Calculated properties

Calculations on the (11-20) surface of LaCuS2 (P3m1) (10.1 Å film) with DFT-PBEsol yield an ionization energy of 4.05 eV.
Calculations on the (100) surface of CsYbI3 (Pnma) (8.6 Å film) with DFT-PBEsol yield an ionization energy of 3.42 eV.
Calculations on the (001) surface of Ag4SiO4 (P42/n) (4.6 Å film) with HSE12s yield an ionization energy of 6.70 eV.
Calculations on the (100) surface of LaCoN3 (P-1) (16.2 Å film) with HISS+SOC yield an ionization energy of 3.62 eV.
With DFT-PBEsol, we obtain for the F1 N1 Sr2 (001) surface (Fd-3m) (slab thickness = 7.9 Å) an ionization energy of 2.52 eV.
With BLYP, we obtain for the As2 Hg1 K2 Na2 (11-20) surface (R-3m) (slab thickness = 5.3 Å) an ionization energy of 2.20 eV.
With HISS, we obtain for Co substituting for Cr in a sheet of CrPS3Te (1 in 6) an ionization energy of 6.91 eV.
With r2SCAN-L, we obtain for the delafossite CuAlO2 (11-20) surface (R-3m) (slab thickness = 8.5 Å) an ionization energy of 4.65 eV.
With DFT-PBEsol, we obtain for the (010) surface of CuHgInTe3 (Cm) (8.9 Å film) an ionization energy of 4.70 eV.
With DFT-PBEsol, we obtain for the C3 Si2 Ti1 (010) surface (Imm2) (slab thickness = 9.6 Å) an ionization energy of 5.61 eV.
With DFT (LDA), we obtain for the Bi3 P1 S3 (010) surface (P21/m) (slab thickness = 8.1 Å) an ionization energy of 4.99 eV.
With DFT-HSE06, we obtain for the As2 Na1 Pb2 Rb1 (11-20) surface (P3m1) (slab thickness = 8.5 Å) an ionization energy of 3.50 eV.
With DFT-r2SCAN, we obtain for the (010) surface of Ag2GeS3 (Cc) (12.1 Å film) an ionization energy of 5.99 eV.
Calculations on the Hg2 Se1 Te1 (110) surface (Pmn21) (slab thickness = 8.0 Å) with optB88-vdW yield an ionization energy of 5.34 eV.
With r2SCAN+D3(BJ)-ATM, we obtain for a freestanding sheet of Ga5 In1 S1 Se5 (Cm) (2-layer-thick film) (remark: doubtful) an ionization energy of 5.64 eV.
Calculations on the (110) surface of LaNiBi (F-43m) (9.4 Å film) with DFT-HSE06 yield an ionization energy of 3.44 eV.
Calculations on the (110) surface of WAlO4 (C2/m) (14.5 Å film) with DFT-r2SCAN yield an ionization energy of 5.59 eV.
With r2SCAN+D3(BJ)-ATM, we obtain for the (010) surface of CuIn2Se3Cl (Cm) (10.2 Å film) an ionization energy of 5.49 eV.
Calculations on the (100) surface of Mg2Zn3S4Se (I-4m2) (3.9 Å film) with r2SCAN+D3(BJ) yield an ionization energy of 6.43 eV.
Calculations on the H4 Ni1 Rb2 (100) surface (I4/mmm) (slab thickness = 5.9 Å) with DFT-r2SCAN yield an ionization energy of 3.08 eV.
With r2SCAN+D3(BJ), we obtain for a freestanding sheet of Bi1 In1 S1 (C2/m) (3-layer-thick film) an ionization energy of 4.87 eV.
Calculations on a freestanding sheet of As1 Ge3 P2 (C2/m) (1L nanosheet) with rVV10 yield an ionization energy of 5.64 eV.
Calculations on the Al1 O6 Sc1 Y2 (11-20) surface (R-3) (slab thickness = 10.9 Å) with DFT-HSE06 yield an ionization energy of 6.94 eV.
With DFT-PBEsol, we obtain for a (11-20) surface slab of F6 Rb1 Ru1 (ca. 8 Å thick) an ionization energy of 7.76 eV.